NbBGe₂ (R3m, rhombohedral), external pressure of 20 GPa by SevenNet-0 (machine-learned potential) → volume 13.8 Å³/atom
PtSe₂, two-dimensional crystal, +1% in-plane uniaxial strain perpendicular to the shortest lattice vector by PET-OMAD-S+D3(BJ) (machine-learned potential) → energy relative to the unstrained cell 0.626 meV/atom, uniaxial stress, positive in tension 0.513 N/m
ZrNb₂N₃ (Immm, orthorhombic) by r2SCAN → volume 11.2 Å³/atom
cubic HfO₂ by PET-OMat-S+D3(BJ) (machine-learned potential) → energy relative to the P21/c structure 71.89 meV/atom